Calculated properties

At the RPBE//r²SCAN+rVV10 level, the reaction O-SiHMe2* + O3 → O-SiMe2(OOOH)* (oxidant's insertion; following O-H* + SiH2Me2 → O-SiHMe2* + H2; the grafted Si is bonded to one O of the surface) on alpha-cristobalite SiO₂ (101) surface, single silanol coverage 4.9 /nm² (surface supercell of 1.63 nm²) (remark: not checked against measurements; one determinant describes ozone poorly) shows an activation barrier from the adsorbed state of -0.01 eV, a relative energy of the transition state (zero = separated reactants) of 0.08 eV, a reverse reaction barrier of 3.05 eV and an energetic span of the reaction path (largest rise from any state to a later one) of 0.09 eV.
According to RPBE//r²SCAN+rVV10, the etch step (*Ge)2(*GeH)GeH + H2O(g) + H2O(g) → (*Ge)2GeH(OH) + *GeH2 + H2O(g) (H2O breaking the Ge-Ge dimer bond, with a second H2O as the proton's relay) on H-Ge(100) surface (2×1, 1 H on each dimer atom) (in-plane cell area of 1.28 nm²) (remark: r2SCAN+rVV10 missed its lab check on barriers) has an energy barrier from the adsorbed reactants to the transition state of 1.12 eV, a transition state energy E_TS referenced to the free reactants of 1.20 eV and a reverse barrier height measured from the adsorbed product state of 0.77 eV.